First-principles data

Within RS-DDH, BaSrMn<sub>2</sub>F<sub>12</sub> [R-3m] is found to have a largest single-site spin moment (m<sub>max</sub>) of 2.689 μB.
the ZnRhF<sub>6</sub> (10-10) surface [R-3] (7.2 Å thin film) was studied in HSE06, where its largest single-site spin moment (m<sub>max</sub>) equals 0.677 μB.
CrAsSe [Pca21] was studied in TASK, where its largest single-site spin moment (m<sub>max</sub>) equals 3.432 μB.
Within r2SCAN, the Mg<sub>2</sub>MnGaN<sub>4</sub> (010) surface [Pmn2<sub>1</sub>] (11.4 Å thin film) is found to have a largest single-site spin moment (m<sub>max</sub>) of 1.705 μB.
Within r2SCAN, Cs<sub>2</sub>RbCrF<sub>6</sub> [Fm-3m] is found to have a largest single-site spin moment (m<sub>max</sub>) of 2.552 μB.
manganese carbodiimide [R-3m] was studied in r2SCAN, where its largest single-site spin moment (m<sub>max</sub>) equals 4.346 μB.
Within HSE06+D3(BJ), NdTe3 [Cmcm] is found to have a largest single-site spin moment (m<sub>max</sub>) of 2.863 μB.
Within TASK, the point defect V<sub>Ga</sub><sup>×</sup> (site 2 of 8) in Ga<sub>8</sub>Se<sub>3</sub>S<sub>5</sub> [P1] (32-atom supercell) is found to have a largest single-site spin moment (m<sub>max</sub>) of 0.310 μB.
Within rVV10, a sheet of VPtSe4 [C2/m] (2 layers) is found to have a largest single-site spin moment (m<sub>max</sub>) of 1.101 μB.
Within r2SCAN, the point defect V<sub>Li</sub><sup>×</sup> in Fr<sub>2</sub>LiInCl<sub>6</sub> [Fm-3m] (40-atom supercell) is found to have a largest single-site spin moment (m<sub>max</sub>) of 0.052 μB.
Within PBEsol, SrMnTeO<sub>6</sub> [P312] is found to have a largest single-site spin moment (m<sub>max</sub>) of 2.491 μB.
KEuSiS4 [P21/m] was studied in HSE06, where its largest single-site spin moment (m<sub>max</sub>) equals 6.315 μB.
The (110) surface of Cs2CrF6 [Fm-3m] (9.4 Å film) was studied in HSE06, where its largest single-site spin moment (m<sub>max</sub>) equals 1.938 μB.
Within PBEsol+SOC, the Cs<sub>4</sub>RhO<sub>4</sub> (010) surface [C2/m] (9.9 Å thin film) (remark: doubtful) is found to have a largest single-site spin moment (m<sub>max</sub>) of 1.467 μB and a highest atom-resolved orbital moment m<sub>L</sub> in absolute value of 0.061 μB.
Within HSE06, Cu<sub>3</sub>ZnF<sub>8</sub> [Cm] is found to have a largest single-site spin moment (m<sub>max</sub>) of 0.875 μB.
Within PBEsol+U, uranium oxytelluride [P4/nmm] is found to have a largest single-site spin moment (m<sub>max</sub>) of 1.730 μB. Experimentally, it has an ordered moment of 2 μB (PbFCl type, for U).
Sc6NiGa2 [P-62m] was studied in r2SCAN, where its largest single-site spin moment (m<sub>max</sub>) equals 0.374 μB.
A (110) film of Cs<sub>2</sub>TlVF<sub>6</sub> (around 13 angstroms thick, outermost fluorine swapped out for bromine) was studied in PBEsol, where its largest single-site spin moment (m<sub>max</sub>) equals 1.669 μB.
Within r2SCAN, CsFe2S3 [C2/m] is found to have a largest single-site spin moment (m<sub>max</sub>) of 2.779 μB.
Sc<sub>2</sub>V<sub>2</sub>O<sub>7</sub> [C2/m] was studied in OFR2, where its largest single-site spin moment (m<sub>max</sub>) equals 0.985 μB.
Cs<sub>16</sub>SeCl<sub>11</sub>Br<sub>4</sub> [C2/m] was studied in r2SCAN, where its largest single-site spin moment (m<sub>max</sub>) equals 0.870 μB.
The (100) surface of BaWFeP2 [I-4m2] (3.8 Å film) was studied in vdW-DF2, where its largest single-site spin moment (m<sub>max</sub>) equals 1.966 μB.
The (010) surface of HoH2O2Cl [P21/m] (3.6 Å film) was studied in HLE17, where its largest single-site spin moment (m<sub>max</sub>) equals 3.715 μB.
Within PBEsol, the point defect Se<sub>S</sub> in Y<sub>2</sub>CuS<sub>2</sub>Te<sub>2</sub>O<sub>14</sub> [P-1] (sublattice concentration 1/6) is found to have a largest single-site spin moment (m<sub>max</sub>) of 0.615 μB.
Within PBEsol, ScNi2AsO6 [R3] is found to have a largest single-site spin moment (m<sub>max</sub>) of 1.415 μB.
ferroferric oxide [Amm2] was studied in HSE06, where its largest single-site spin moment (m<sub>max</sub>) equals 3.974 μB. Experimentally, Fe3O4 (Fd-3m) has an ordered moment of 3.7 μB (powder, for Fe, 298 K, B (octahedral) site, room temperature uncertain).
Within HISS, InMnF<sub>3</sub> [C2/m] (remark: not the ground state) is found to have a largest single-site spin moment (m<sub>max</sub>) of 4.415 μB.
BFN [Fm-3m] was studied in r2SCAN (remark: not the ground state), where its largest single-site spin moment (m<sub>max</sub>) equals 4.120 μB.
Within HSE12s, CuNiO<sub>2</sub> [C2/m] (remark: doubtful) is found to have a largest single-site spin moment (m<sub>max</sub>) of 1.737 μB.
The point defect Co<sub>Pd</sub><sup>×</sup> (next to 4 Fe, 6 Ni and 2 Pd) in Fe<sub>3</sub>CoPd<sub>2</sub>Ni<sub>6</sub> [Pm] (24-atom supercell) was studied in HSE06, where its largest single-site spin moment (m<sub>max</sub>) equals 3.506 μB.
Within PBEsol, the (110) surface of FeGaAl [I4mm] (10.7 Å film) is found to have a largest single-site spin moment (m<sub>max</sub>) of 1.687 μB.
Within HSE06, Ba<sub>3</sub>SmInS<sub>6</sub> [R-3c] is found to have a largest single-site spin moment (m<sub>max</sub>) of 4.963 μB.